Simulation summary

a-HfO2 (initially 6.7 OH/nm²) with 1.7 OH/nm² replaced by Cl, 1.20 nm² cell
functional: r²SCAN+rVV10
remark: a rebuilt layer, which a real surface needn't reach; one patch of a glass that a learned potential made
avg. Bader partial charge prior to modification, surface Hf binding 1 added Cl: 2.72 e
mean Bader charge of surface Hf bonded to 1 added Cl, after modification: 2.71 e
initial mean bond distance to back-bonded O neighbours, intact bonds, for surface Hf that takes up 1 added Cl: 2.121 Å
average length of the unbroken Hf–O back bonds after surface modification, for surface Hf atoms with 1 added Cl attached: 2.152 Å

rearranged configuration of F-bearing a-Al2O3 after F-for-O substitution (3.6 O nm⁻², 2 F per O), 1.11 nm² cell
functional: r²SCAN+rVV10
remark: a rebuilt layer, which a real surface needn't reach; one patch of a glass that a learned potential made
avg. Bader partial charge prior to modification, surface Al binding 1 added F: 2.60 e
mean Bader charge of surface Al bonded to 1 added F, after modification: 2.61 e
average length of intact back bonds to F and O before modification, for surface Al that bonds to 1 added F: 1.854 Å
mean back-bond length after the modification step for surface aluminum bearing 1 added F (intact bonds to fluorine and oxygen only): 1.863 Å

AlN(10-10), with one OH on each top Al and one H on each top N, after adsorbing 1.1 HCl per nm², 0.93 nm² cell
functional: r²SCAN+rVV10
remark: the starting surface has a lower form
avg. Bader partial charge prior to modification, surface Al binding 1 added Cl: 2.52 e
mean Bader charge of surface Al bonded to 1 added Cl, after modification: 2.50 e
initial mean bond distance to back-bonded N neighbours, intact bonds, for surface Al that takes up 1 added Cl: 1.893 Å
average length of the unbroken Al–N back bonds after surface modification, for surface Al atoms with 1 added Cl attached: 1.878 Å

OH-terminated a-SiO2 (rearranged) after substitution of Cl for 1.4 OH per nm², 1.45 nm² cell
functional: r²SCAN+rVV10
remark: one patch of a glass that a learned potential made
avg. Bader partial charge prior to modification, surface Si binding 1 added Cl: 3.35 e
mean Bader charge of surface Si bonded to 1 added Cl, after modification: 3.29 e
initial mean bond distance to back-bonded O neighbours, intact bonds, for surface Si that takes up 1 added Cl: 1.630 Å
average length of the unbroken Si–O back bonds after surface modification, for surface Si atoms with 1 added Cl attached: 1.625 Å